Calculated properties

When Sc,Nb-codoped polar orthorhombic ZrO$_2$ (Pca2₁) with 6.25% Sc and 6.25% Nb on the cation sites (stress-free, one quasi-random Zr28Sc2Nb2O64 cell) is calculated with r2SCAN (remark: not checked against measurements), the bulk modulus (Voigt–Reuss–Hill average) is 197 GPa and the Hill-averaged shear modulus is 104 GPa.

We ran PBEsol on r2SCAN geometries on 1/2[1$\bar{1}$0](111) slip in gallium(III) phosphide (F$\bar{4}$3m, no. 216) (in the shuffle set, under 3% compressive strain along the plane's normal, counting the work against that constant stress) (remark: not checked against measurements) and found that its unstable stacking fault energy γ$_{usf}$ with relaxation only normal to the slip plane is 1378 mJ/m².

When a Zn atom (bonded to 3 O and 1 H; to 4 O without the defect; 1.73 Å from the defect) at an O vacancy holding one H (charge -1; as H on metal; the missing O was bonded to 1 Ga and 3 Zn; nearest metals Ga at 1.5 Å, Zn at 1.7 Å, Zn at 1.8 Å, Zn at 2.0 Å and Ga at 3.3 Å) in Ga-Zn-O in the amorphous phase (Ga:Zn at. ratio 1:1) is calculated with HSE06 on r2SCAN geometries (remark: such values missed their lab check; a learned potential made the glass; metals trap two of the electrons, and in HSE06 such forms are almost never as stable as charge +1), the C_Q (e²qQ/h) of ⁶⁷Zn is -11.6 MHz.

When an Al atom (bonded to 4 O at 1.77 to 1.98 Å and 1 Si at 2.58 Å; 1.5 Å from the defect's centre; 0.2 Å into the amorphous Al2O3 from the interface) at an O vacancy (charge 0; 0.5 Å into the amorphous SiO2 from the interface) in a stack of bilayer of a-Al$_2$O$_3$ on top of a-SiO$_2$ is calculated with HSE06 ΔSCF (remark: atoms' shifts narrowly missed their lab check; one small model of the interface; the frozen core made Al's shifts 12% off in test molecules), the E$_B$ − ⟨E$_B$⟩ for Al 2p (average taken inside the amorphous Al$_2$O$_3$ without the defect) is -0.29 eV.

When the gas-phase reaction SiF(OMe)3 → SiF(OMe)2 + OMe is calculated with ωB97M-V//PBE0-D3(BJ) (remark: not checked against measurements), the BDE at 298 K is 520.2 kJ/mol, the Gibbs energy change on reaction at 298 K and 1 bar is 464 kJ/mol, the Gibbs energy change on reaction at 500 K and 1 bar is 424 kJ/mol and the Gibbs energy change on reaction at 700 K and 1 bar is 385 kJ/mol.

When the gas-phase reaction Ga(triaz) → Ga + triaz (triaz: 1,3-diisopropyltriazenido) is calculated with a collision-limit estimate on PBE0-D3(BJ) (remark: not checked against measurements), the common logarithm of an upper bound on the high-pressure-limit rate constant in s⁻¹ at 200 °C is -18.3, the common logarithm of an upper bound on the high-pressure-limit rate constant in s⁻¹ at 300 °C is -12.1 and the common logarithm of an upper bound on the high-pressure-limit rate constant in s⁻¹ at 400 °C is -7.8.

We ran r2SCAN with HSE06 band edges on a S substitutional on O in ferroelectric LN (R3c, no. 161) (with the pure elements as reservoirs) (remark: not checked against measurements) and found that its formation energy with the Fermi level at midgap is 4.06 eV and its equilibrium charge state for a mid-gap Fermi level is 2 e.

When an O atom (bonded to 3 Ga at 1.86 to 1.96 Å) in amorphous phase of In-Ga-Zn-O with 2:2:1 cation stoichiometry (defect-free, quenched sample 5) is calculated with r2SCAN with semicore states (remark: such values missed their lab check; a learned potential made the glass), the ¹⁷O C_Q is -2.84 MHz.

We ran r2SCAN+rVV10 on Ag(111)-supported Ag6 cluster (lowest heaped or upright form) and found that its shortest intracluster Ag–Ag distance is 2.69 Å, its minimum distance to surface Ag atoms is 2.69 Å, its Q$_{Bader}$ of the cluster is -0.01 e, its Hirshfeld-partitioned net spin moment on the supported cluster is 0.0 Bohr magnetons and its adhesion energy relative to the free cluster frozen in its supported geometry (positive = bound) is 6.89 eV.

When the elementary step Mo(CO)6* + * → Mo(CO)5* + CO* on Si-terminated Mo3Si(110) is calculated with harmonic transition-state theory on optB88-vdW//rev-vdW-DF2 (remark: the same calculation in rev-vdW-DF2 missed its lab check on barriers; a bond is so stretched that an adsorbate may be little more than its pieces), the log10(k$_{rev}$/s⁻¹) at 300 °C, per site at unit coverages is -10.5.

When an N atom (bonded to 2 Si at 1.66 to 1.67 Å with an angle of 124°; 0.0 Å from the defect's centre; 0.8 Å into the amorphous Si3N4 from the interface) at an N dangling bond (backed by two Si) (charge 0; spin moment 1 μB; 0.8 Å into the amorphous Si3N4 from the interface) in a stack of Si$_3$N$_4$/Si(111) is calculated with HSE06 (remark: one small model of the interface; not converged with the cell's size), the ground-state intrinsic atomic orbital (IAO) charge on the nitrogen atom is -1.03 e.

We ran PBEsol ΔSCF on r2SCAN+rVV10 geometries on a C atom (bonded to 3 C and Ru; C-C 1.43 to 1.49 Å, C-Ru 2.21 Å) of intact adsorbed Ru(EtCp)2 on Rh(111) (clean surface) (coverage 1.01 per nm²) (remark: not checked against measurements; partly dissociated, with a bond stretched by over 18%) and found that its core-level C 1s binding-energy shift (relative to C bonded to 3 C and Ru in gaseous Ru(EtCp)2, after adding the adsorbate-free surface's work function) is -0.06 eV.

We ran PBEsol on HSE06 geometries on a Cu substitutional on Ga in gallium(III) nitride (charge +1, spin 3/2, about C3v symmetry, nucleus: Ga with 4 N at 1.94 to 1.96 Å, 5.2 Å from the atom with the most spin) (remark: the isotropic part lacks core polarization) and found that its isotropic hf interaction constant a of ⁶⁹Ga is -3.64 MHz and its dipolar hyperfine coupling T(⁶⁹Ga) (A∥ = A$_{iso}$ + 2T) is -0.03 MHz.

We ran r2SCAN+rVV10 on single Ta atom on free-standing ML 1T-SnS$_2$ with a top-bottom S vacancy pair at the shortest possible separation (where it lands) and found that its Ta Bader charge is 1.45 e, its Hirshfeld magnetic moment of Ta is 0.39 Bohr magnetons, its total magnetisation is 1 Bohr magnetons, its shortest Ta-S distance is 2.36 Å and its shortest Ta-Sn distance is 2.91 Å.

We ran HSE06-D3(BJ)//r2SCAN+rVV10 on the etch step (*Si)Si(OH)3 + H2O(g) + NH3(g) → *SiH + NH3(g) + Si(OH)4(g) (H2O breaking the last Si-Si back bond, with NH3 as the proton's relay; once the site has reacted with 2 H2O) on Si(100)-(2×1):H with one H on each dimer atom (1.18 nm² cell) (remark: not checked against measurements) and found that its total binding energy of the two co-adsorbed molecules before reaction (negative if bound) is -0.99 eV, its net reaction energy including product desorption, relative to the separated reactants is -0.88 eV, its energy change from the separated reactants to the products as adsorbed, desorption not included is -1.58 eV and its E$_{des}$ of both gaseous products is 0.70 eV.

We ran LAK ΔSCF on r2SCAN geometries on a Ga atom (with a share of the trapped electrons; neighbours O at 1.86, 1.92 and 1.95 Å; nearest metal Zn at 2.41 Å; 3.28 Å from the defect) at interstitial H (charge -1; as a hydroxyl; nearest metals Zn at 2.3 Å, Zn at 2.3 Å, Ga at 2.5 Å, Ga at 2.8 Å and In at 3.0 Å) in amorphous In-Ga-Zn oxide (In:Ga:Zn = 1:1:2) (remark: not checked against measurements; a learned potential made the glass; metals trap two of the electrons, and in HSE06 such forms are almost never as stable as charge +1; without the cell's charged background, about 0.2 eV higher per unit of positive charge) and found that its Ga 2p core-level binding energy shift relative to the Ga average in the defect-free film is -0.56 eV.

When the (1 0 11)[010] symmetric tilt grain boundary in C11b WSi2 is calculated with LAK + Landauer transport (remark: the same calculation in r2SCAN missed its lab check on pure metals' clean boundaries; sensitive to the cell, as the crystal has few channels), the specific resistance is 10.1 fΩ m², the mean electron reflectivity is 57.8 % and the specific Landauer conductance (per unit area) is 0.05737 ×10¹⁵ S/m².

When Mo substituting for Sc at the Σ5 (310)[001] symmetric tilt grain boundary in L12 Al3Sc (substituting for Sc 2.2 Å from the boundary plane, one solute atom per 1.06 nm²) is calculated with r2SCAN (remark: not checked against measurements), the segregation energy from substitutional solution in the Al$_3$Sc bulk (negative when the solute is bound) is -0.32 eV.

We ran optB88-vdW//r2SCAN+rVV10 on the reaction O-H* + HfCp(NMe2)3 → O-Hf(C5H5)(NMe2)2* + HNMe2 (HfCp(NMe2)3 = (cyclopentadienyl)tris(dimethylamido)hafnium) on β-Si$_3$N$_4$(0001) with mixed OH/NH termination (6.0 and 6.0 groups per nm², respectively) (1.50 nm² cell) (remark: not checked against measurements; the gaseous product is hardly bound there; the slab has a lower form) and found that its ΔE$_{rxn}$ (separated reactants → adsorbed products) is -1.60 eV.

When a Mg substitutional on Ga in beta-gallium(III) oxide (charge 0, spin 1/2, on the Ga site with 6 O at a mean 2.00 Å, about C1 symmetry, nucleus: O with 2 Ga at 1.92 to 2.09 Å and 1 Mg at 2.15 Å, with the most spin) is calculated with HSE06, the p-orbital spin population in the atom's PAW sphere is 0.696 electrons.

When dissociative electron attachment to gas-phase CF$_3$CH$_2$OCF$_2$CHF$_2$ producing CHF$_2$CF$_2$O⁻ and CF$_3$CH$_2$ (parent molecule: 1,1,2,2-tetrafluoroethyl 2,2,2-trifluoroethyl ether) is calculated with ωB97M-V//ωB97X-D3(BJ) (remark: not checked against measurements), the reaction threshold energy from thermochemistry at 0 K is -0.33 eV.

When a Cu substitutional on Si in tantalum disilicide (P6$_2$22, no. 180) (rich limits set by the pure elements or spontaneous vacancies, ignoring other compounds) is calculated with RPBE on r2SCAN geometries (remark: not checked against measurements), the dissolution energy of Cu from bulk Cu (Ta-rich) is 0.02 eV and the dissolution energy of Cu from bulk Cu (Si-rich) is 0.68 eV.

We ran r2SCAN-D4//ωB97X-D3(BJ) on the gas-phase dissociative electron attachment e⁻ + SiI(OMe)3 → SiI(OMe)2 + OCH3⁻ (remark: not checked against measurements) and found that its reaction threshold energy from thermochemistry at 0 K is 3.35 eV.

When a recoiling Ge atom in Ge (Fd-3m) (bonded to 4 Ge, 144-atom cell at 0 K, kicked along [-0.04 -0.73 1], 35° from pointing at a bonded neighbour, on a line that passes 0.6 Å from the Ge atom 4.0 Å ahead) is calculated with r2SCAN molecular dynamics, the maximum PKA displacement at a recoil energy of 51.4 eV is 5.61 Å.

When O_i in a-In-Ga-Zn-O (In:Ga:Zn = 2:3:1) (at a site where it rests at charge 0 as a peroxide ion, with O bonded to Ga at 1.89 Å, In at 2.37 Å, and O bonded to Ga at 1.94 Å, In at 2.20 Å, Fermi level at the conduction band minimum, against ½O2) is calculated with DD-PBE0 (remark: a learned potential made the glass; not checked against measurements, and a related check on crystals missed; a single hole may be bound too weakly; one site in one model), the E^f (q = -1) is 0.14 eV.

We ran r2SCAN+rVV10 on the reaction Si-N + HCl → Si-Cl + H-N of one molecule with one Si-N bond in hydrogenated amorphous silicon carbonitride (a-SiCN:H, 39 at.% H, Si$_{36}$N$_{22}$C$_{28}$H$_{54}$ cell) (at one 1.77 Å bond picked as typical, with the attacked Si bonded to 3 N and 1 C, and the leaving N to 3 Si at angles of 118° and 122° to the bond) (remark: the glass is a bond-switching model; the highest of 2 saddles; rough, as the saddle's unstable mode wasn't resolved) and found that its zero-point energy correction to the transition-state energy relative to the free gas and the empty glass is 0.13 eV.

We ran LAK on r2SCAN geometries on an In atom (neighbours O at 2.16, 2.16, 2.16, 2.18, 2.25 and 2.38 Å; nearest metal Zn at 3.08 Å; 6.13 Å from the defect) at an O vacancy (charge +1; the missing O was bonded to 1 In, 1 Ga and 1 Zn; nearest metals Ga at 1.9 Å, Zn at 2.0 Å, In at 2.6 Å, In at 3.1 Å and Ga at 3.4 Å) in amorphous phase of In-Ga-Zn-O with 1:2:1 cation stoichiometry (remark: not checked against measurements; a learned potential made the glass; the isotropic part lacks core polarization; this form is never the stable one in HSE06) and found that its ¹¹⁵In hyperfine tensor average (A$_{xx}$ + A$_{yy}$ + A$_{zz}$)/3 is 59.1 MHz, its ¹¹⁵In HFCC (smallest-magnitude principal component) is 56.8 MHz, its ¹¹⁵In hyperfine interaction along the principal axis of second-strongest coupling is 56.9 MHz and its largest-magnitude principal value of the ¹¹⁵In hyperfine tensor is 63.7 MHz.

When an O atom (bonded to 2 Ga and 1 Zn; 3.58 Å from the defect) at interstitial H (charge +1; as a hydroxyl; nearest metals Ga at 2.4 Å, Ga at 2.5 Å, Ga at 2.5 Å, Ga at 2.7 Å and In at 3.2 Å) in amorphous In-Ga-Zn oxide (In:Ga:Zn = 1:3:2) is calculated with r2SCAN (remark: not checked against measurements; a learned potential made the glass; without the cell's charged background, about 0.2 eV higher per unit of positive charge; with the core hole its sign may differ), the O 1s binding energy shift in the initial-state approximation, relative to the O mean in the pristine film is 0.52 eV and the O 1s binding energy shift in the initial-state approximation, relative to the same atom without the defect is 0.17 eV.

We ran HSE06 on r2SCAN geometries on an O atom (bonded to 3 In and 1 Ga; 2.99 Å from the defect) at interstitial H (charge +1; as a hydroxyl; nearest metals Zn at 2.5 Å, In at 2.6 Å, Zn at 2.6 Å, In at 2.8 Å and In at 3.0 Å) in low-density non-crystalline InGaZnO$_4$ (mass density 4.75 g/cm³) (remark: such values missed their lab check; a learned potential made the glass) and found that its ¹⁷O C_Q is -4.29 MHz.

When the reaction O-H* + SiMe3(OEt) → O-SiMe3* + EtOH (first ligand exchange) on hydroxylated ($\bar{1}$11) surface of monoclinic HfO$_2$, bearing 2.3 terminal and 2.3 bridging OH groups per square nanometre (1.31 nm² cell) is calculated with ωB97M-V//r2SCAN+rVV10 (remark: r2SCAN+rVV10 missed its lab check on barriers; a higher saddle may lie on the way; other bonds change too), the ΔE‡ (from an intermediate) is 1.04 eV, the transition-state energy relative to the separated reactants is -0.45 eV, the reverse activation energy from an intermediate is 0.81 eV and the effective energy barrier including the desorption step (largest climb from any state to any later state) is 1.13 eV.

When H at an interstitial site in diamond (carbon) (neutral, 1 unpaired electron) is calculated with PBEsol (remark: from a small supercell, whose images affect the defect strongly), the H–C distance to the 2 nearest C neighbors is 1.13 Å, the H–C stretching force constant for the 2 nearest C neighbors is 6.6 eV/Å², the distance from H to each of its 3rd to 8th closest C neighbors is 1.99 Å and the k$_{stretch}$(H–C) for the 3rd–8th nearest C is 3.9 eV/Å².

We ran LAK on r2SCAN geometries on SnO$_2$:Cl (P42/mnm, 2.08% of the O sublattice, [Cl] = 1.1×10²¹ cm⁻³) (periodic array of neutral dopants, at the undoped r2SCAN lattice, site symmetry mm2, no spin-orbit coupling) (remark: not checked against measurements) and found that its computed undoped host band gap is 2.197 eV.